Calculated properties

Task: estimate the r2SCAN meta-GGA result for orthorhombic CsGe2Pt2 (space group Fmmm).
Answer: total magnetic moment per atom 0.0 μB/atom

Task: estimate the G0W0@r2SCAN result for MgBO2F (space group Cmc21).
Answer: calculated difference between the direct and fundamental G0W0 band gaps without excitonic effects 0.01 eV

Task: estimate the r2SCAN+U+rVV10 result for Co2HfSnO6 (space group Ibca).
Answer: cell volume per atom 12 Å³/atom

Task: estimate the r2SCAN meta-GGA result for hexagonal B14Rh6Sc4Y3Zr3 (space group P6/mmm).
Answer: crystal density 6.54 g/cm^3, formation energy ΔEcp relative to the most competing phases 66 meV atom⁻¹, cohesive energy per atom 6.36 eV per atom and electronic density of states at the Fermi level N(EF) 0.36 per eV per atom

Task: estimate the r2SCAN+U result for orthorhombic F6FeMo (space group Imma).
Answer: cell volume per atom 19 Å³/atom

Q: What does r2SCAN+rVV10 give for the tetragonal CaNPm2Tl(110) surface (space group P4/mmm)?
A: The E_surf is 1.2 J/m².

Task: estimate the r2SCAN+D4 result for monoclinic CsSe2TeV3 (space group P21/m).
Answer: B0 25 GPa

Task: estimate the r2SCAN meta-GGA result for tetragonal InNbSn (space group P4/mbm).
Answer: calculated band gap Eg 0.0 eV

Task: estimate the r2SCAN meta-GGA result for HfMo2Mn (space group P3m1).
Answer: cell volume per atom 17 Å³/atom

Q: What does r2SCAN meta-GGA give for the (210) surface of BeInAlSiN4 (space group Pc)?
A: The E_surf is 2.1 J/m².

Task: estimate the HSE06 hybrid DFT result for tetragonal KS2Y (space group I41/amd).
Answer: calculated smallest direct band-gap energy Eg,dir 3.01 eV

Q: What does r2SCAN meta-GGA give for the (01-11) surface of LaCuS2 (space group P3m1) (remark: may be polar)?
A: The E_surf is 0.4 J/m².

Task: estimate the r2SCAN meta-GGA result for orthorhombic CaMnN3Ti (space group Cmcm).
Answer: maximum atomic magnetic moment μ_max 2.96 μ_B, μ0M 0.00 T and min(E_non-FM) − EFM -186 meV per magnetic atom

Q: What does r2SCAN meta-GGA give for orthorhombic Si2SnZr6 (space group Pnma)?
A: The calculated band gap Eg is 0.0 eV.

Q: What does r2SCAN meta-GGA give for Si3As16 (space group I-42d)?
A: The total magnetic moment per atom is 0.0 μB/atom.

Task: estimate the r2SCAN meta-GGA result for CaSn2 (space group R-3m).
Answer: ΔHf -0.5 eV per atom

Q: What does r2SCAN meta-GGA give for monoclinic MgPtSn2 (space group C2)?
A: The ΔHf is -0.4 eV per atom.

Q: What does r2SCAN meta-GGA give for orthorhombic GaO (space group Pbca)?
A: The crystal density is 4.97 g/cm^3 and the cohesive energy per atom is 4.61 eV per atom.

Q: What does r2SCAN meta-GGA give for monoclinic S5SiSr2Zn (space group P21)?
A: The cell volume per atom is 24 Å³/atom.

Task: estimate the PBEsol+DMFT at 600 K with a fixed double counting, paramagnetic result for hexagonal MoRu3 (space group P63/mmc).
Answer: band gap of the paramagnetic state from DMFT 0.0 eV, DMFT mass renormalization 1.14, Sommerfeld coefficient γ per formula unit from DMFT 11.2 mJ/(mol K²), largest equal-time local moment along one axis in DMFT 1.77 μ_B and maximum persistent local moment μ_loc (one Cartesian component, paramagnetic DMFT) 0.09 μ_B

Task: estimate the r2SCAN+rVV10 result for monoclinic FePb2Sb (space group C2/m).
Answer: crystal density 9.00 g/cm^3, formation energy ΔEcp relative to the most competing phases 68 meV atom⁻¹, cohesive energy per atom 3.44 eV per atom and electronic density of states at the Fermi level N(EF) 0.41 per eV per atom

Task: estimate the r2SCAN meta-GGA result for rhombohedral BrGdI (space group R3m).
Answer: crystal density 5.76 g/cm^3, formation energy ΔEcp relative to the most competing phases 12 meV atom⁻¹ and cohesive energy per atom 3.94 eV per atom

Q: What does r2SCAN meta-GGA give for trigonal AlFe3MgO9Zr (space group P3c1)?
A: The shear modulus of elasticity is 73 GPa and the Young's modulus is 194 GPa.

Task: estimate the r2SCAN+rVV10 result for CoGeMoSe6 (space group Pca21).
Answer: cell volume per atom 23 Å³/atom